Simulation summary

1. Al8N2P4SbAs (No. 42): r2SCAN maximum first-shell bond length around arsenic 2.420 Å
2. NiZrAs (No. 63), (001) in-plane biaxial strain of -1.6%: r2SCAN+D3(BJ) maximum first-shell bond length around arsenic 2.204 Å, strain perpendicular to the (001) plane 2.346 %
3. GaIn7P2As6 (No. 25), (001) in-plane biaxial strain of +2%: r2SCAN maximum first-shell bond length around arsenic 2.676 Å, strain perpendicular to the (001) plane -2.166 %
4. Al2In3Sb2As3 (No. 44), (010) in-plane biaxial strain of +1%: r2SCAN maximum first-shell bond length around arsenic 2.664 Å, strain perpendicular to the (010) plane -0.623 %
5. In3B2As5 (No. 44), (100) in-plane biaxial strain of +1.5%: r2SCAN maximum first-shell bond length around arsenic 2.247 Å, strain perpendicular to the (100) plane -0.843 %
6. In3As2Sb (Immm), +1% biaxial strain in the (001) plane: r2SCAN maximum first-shell bond length around arsenic 2.963 Å, strain perpendicular to the (001) plane -0.966 %
7. Al3Ga2BAs6 (No. 8), (010) in-plane biaxial strain of +1.2%: r2SCAN maximum first-shell bond length around arsenic 2.570 Å, strain perpendicular to the (010) plane -0.615 %
8. Ga2In3As5 (No. 5), (100) in-plane biaxial strain of +1.2%: r2SCAN maximum first-shell bond length around arsenic 2.659 Å, strain perpendicular to the (100) plane -1.075 %